{"compound": "Ga₂Sb₂SeSTe₄", "space_group": "Imm2, #44", "method": "DFT (PBE)", "remark": "doubtful: it includes the strain energy of another functional's geometry", "mixing energy relative to GaSbSeTe₂ and GaSbSTe₂ in the Imm2 structure [meV atom⁻¹]": -7.360}